Simulation summary

Task: estimate the PET-MAD-S 1.6 (machine-learned potential) result for a neutral Hf vacancy in HfTi4C5 [I4/m] (40-atom cell, from the pure elements).
Answer: E_f 9.12 eV

Task: estimate the r2SCAN+rVV10 result for a neutral In vacancy in InGaB2N4 [I-42m] (32-atom cell, from the pure elements) (remark: doubtful: it includes the strain energy of another functional's geometry).
Answer: E_f 3.30 eV

Q: What does HSE06 give for a neutral Zn vacancy (site 1 of 7) in Zn7S5SeTe [R3m] (42-atom cell, from the pure elements) (remark: doubtful: it includes the strain energy of another functional's geometry)?
A: The E_f is 4.20 eV.

Q: What does HSE06 give for a neutral Ge_Mg center in Ru₂LaMgGe₂ [P4mm] (relative to the pure elements, supercell of 24 atoms) (remark: doubtful: it includes the strain energy of another functional's geometry)?
A: The E_f is 1.03 eV.

Task: estimate the PBEsol result for a neutral Cuᵢ center in TlGdS₂ [R-3m] (relative to the pure elements, supercell of 28 atoms).
Answer: E_f 1.22 eV

Q: What does r2SCAN-L give for a neutral V_Te center (site 1 of 8) in Pd₂PtHfTe₈ [P3m1] (relative to the pure elements, supercell of 36 atoms) (remark: doubtful: it includes the strain energy of another functional's geometry)?
A: The E_f is 0.91 eV.

Q: What does HSE06 give for a neutral V_O center (next to 1 Ga, 1 Mn and 1 Sb) in Ga₂MnSbO₈ [Cmmm] (relative to the pure elements, supercell of 24 atoms) (remark: doubtful: it includes the strain energy of another functional's geometry)?
A: The E_f is -0.35 eV.

Q: What does optPBE-vdW give for a neutral V_Se center (5-fold site) in ZrSc₆Se₈ [I4/mmm] (relative to the pure elements, supercell of 30 atoms) (remark: doubtful)?
A: The E_f is 3.70 eV.

Q: What does LDA give for a neutral V_Zn center in Al₂ZnNi₅ [Cmmm] (relative to the pure elements, supercell of 32 atoms) (remark: doubtful: it includes the strain energy of another functional's geometry)?
A: The E_f is 2.53 eV.

Task: estimate the PET-OMAD-S (machine-learned potential) result for a neutral Hᵢ center in Ga₂Cu₃Sc [P6₃/mmc] (relative to the pure elements, supercell of 36 atoms).
Answer: E_f -0.36 eV

Q: What does r2SCAN+rVV10 give for a neutral P_Fe center in FeTa₄P [P4/mcc] (relative to the pure elements, supercell of 24 atoms)?
A: The E_f is -2.88 eV.

Q: What does vdW-DF-C09 give for a neutral V_Ge center in SnGeSe₄ [P-42c] (relative to the pure elements, supercell of 24 atoms) (remark: doubtful: it includes the strain energy of another functional's geometry)?
A: The E_f is 1.51 eV.

Q: What does PBEsol give for a neutral Mg-on-Ba antisite in BaMgSi [Pnma] (24-atom cell, from the pure elements)?
A: The E_f is 1.23 eV.

Task: estimate the r2SCAN result for a neutral H vacancy in a sheet of YHBrI (36-atom cell, from the pure elements).
Answer: E_f 1.08 eV

Q: What does PBEsol give for a neutral Ca_Ba center in CaSr₂BaSe₄ [P2/m] (relative to the pure elements, supercell of 32 atoms)?
A: The E_f is 0.00 eV.

Task: estimate the r2SCAN result for a neutral V_Be center (site 2 of 2) in RuBe₂ [P6₃/mmc] (supercell of 36 atoms, under beryllium-rich conditions).
Answer: E_f 1.96 eV